With r²SCAN, we obtain for Na2Pd2NpS4 (space group C2/m) a sizes of spin moments (with spin-orbit coupling, Np) of 2.59 μB.